{"compound": "Ru substituting for Al at the Σ7 (321)[-111] symmetric tilt grain boundary in CsCl-type NiAl", "system": "substituting for Al 2.8 Å from the boundary plane, one solute atom per 0.92 nm²", "method": "DFT (r2SCAN)", "remark": "not checked against measurements", "ΔE_seg from a substitutional site in bulk NiAl (negative = attractive) [eV]": -0.38}
{"compound": "Ru-for-Al substitution at the NiAl(110)‖w-AlN(000-1) (N-terminated) coincidence interface", "system": "substituting on the most open Al site, one solute atom per 0.93 nm², matched at 8:11 surface cells, rotated by 12.4°, AlN strained by 3.7% and -2.7%", "method": "DFT (r2SCAN)", "remark": "not checked against measurements; an idealized interface, with no sites tried inside the AlN", "ΔE_seg from a substitutional site in bulk NiAl (negative = attractive) [eV]": 0.78}